Calculated properties

According to r²SCAN+rVV10, a gain peak (mostly the symmetric C-H stretch of CH3 bonded to Ge) in the infrared difference spectrum (after less before, reacting groups only, field normal to the surface, 20 cm-1 line width) of the step SiH3CH3(g) → SiH3* + CH3* (at the two atoms of one dimer (bare Ge and bare Ge)) on otherwise hydrogen-saturated 2×1 silicon (001) surface (2.4 nm² per periodic cell) (remark: not checked against measurements; this method's intensities are noisy on Si and Ge, and weak ones by twofold or more; the product may have lower forms) has a ΔI_IR gained per cell (equal-height single line) of 2.4 km/mol.

According to transition-state theory on r²SCAN+rVV10, the reaction Ti-O + H2 → Ti-H + H-O of one molecule with one Ti-O bond in amorphous phase of TiO2 (one typical site with d(Ti–O) = 2.22 Å, CN(attacked Ti) = 6 O, CN(leaving O) = 4 Ti, ∠Ti–O–Ti = 101°, 109° and 141° to this bond) (remark: not checked against measurements; a learned potential made the glass; other bonds change too; the search is unsure in glasses with a metal; reducing the cations instead may be far more favourable; includes a lasting rearrangement of the glass; no tunnelling or back reaction) has a log10 of the rate in s⁻¹, normalized per bond, at the equilibrium gas loading for 1 bar and 400 °C of -9.3 and a log10 of the rate in s⁻¹, normalized per bond, at the equilibrium gas loading for 1 bar and 900 °C of -2.7.

At the PBE0-D3(BJ)/SMD//B3LYP-D4 level, the aqueous cleavage of the Si-N bond of Si(OH)3-NH2 (a cluster model of silicon nitride) by NH2OH (by its O) (3 additional explicit H₂O, etchant at 1 mol L⁻¹, alternative pathway (associative) rather than the lowest found) (remark: this method missed its lab check; ωB97M-V's Si-N barriers are far below those from measured etch rates) shows an effective activation Gibbs energy at 25 °C (maximum rise above the lowest preceding minimum, reactants included) of 49.0 kJ/mol.

According to RPBE//rev-vdW-DF2, the reaction Al(CH3CH(CH2)CH3)3* + Ti(N(CH3)2)2Cl2* → Al(CH3CH(CH2)CH3)3Cl* + Ti(N(CH3)2)2Cl* on Al-terminated γ-TiAl(110) has an E_TS − E_IS, with the reactants adsorbed separately as the initial state of 0.37 eV.

According to DD-RSH-CAM, Zn on Nb's site in ferroelectric LiNbO3 in R3c (remark: this charge state isn't settled) has a d_min(Zn–O), q = -4 of 2.00 angstrom, a magnitude of the Zn displacement from its lattice site for defect charge -4 of 0.01 angstrom, a d_min(Zn–O), q = -5 of 2.00 angstrom and a magnitude of the Zn displacement from its lattice site for defect charge -5 of 0.02 angstrom.

At the harmonic transition-state theory on optB88-vdW//rev-vdW-DF2 level, Al(CH3)2Cl2(a) → Al(CH3)Cl2(a) + CH3(a) at the Al-terminated RuAl(100) surface (remark: the same calculation in rev-vdW-DF2 missed its lab check on barriers) shows a log10 of the forward rate constant in s⁻¹ at 200 °C of 11.0, a log10 of the forward rate constant in s⁻¹ at 300 °C of 11.6, a log10 of the forward rate constant in s⁻¹ at 400 °C of 11.9 and a log₁₀(k_−1/s⁻¹), reverse step, per site with θ = 1 for each reacting adsorbate, T = 300 °C of 7.2.

According to HSE06 ΔSCF on r²SCAN+rVV10 geometries, a surface In atom (bonded to 3 O; 1.3 Å below the adsorbate-free surface's top heavy atom) beside reacted Si2H6 (split into H3OSi (with O from the slab, with no bond to the surface) and SiH3 (on O)) on bare a-InGaZnO4 surface (coverage 0.86 × 10¹⁴ cm⁻²) (remark: its lab check passed, but had no case like this; one small patch, and a learned potential made the glass; other products may be lower) has an E_B(In 3d5/2) − E_B(substrate In 3d5/2) of -0.35 eV.

At the scalar-relativistic LDA level, an isolated pair of neutral Co and Nb atoms (lowest electronic state found, relative to the separate atoms) (remark: not checked against measurements) shows a potential energy of interaction with the atoms 0.25 Å apart of 11183.9 eV, a potential energy of interaction with the atoms 0.3 Å apart of 7244.8 eV, a potential energy of interaction with the atoms 0.35 Å apart of 4830.5 eV, a potential energy of interaction with the atoms 0.4 Å apart of 3363.6 eV, a potential energy of interaction with the atoms 0.45 Å apart of 2399.0 eV and a potential energy of interaction with the atoms 0.5 Å apart of 1748.4 eV.